Calculated properties

1. CaOBr (C2/m), neutral Ca vacancy, 24-atom cell: TM total spin moment ms of the cell 2 μB, maximum local spin moment 0.303 μB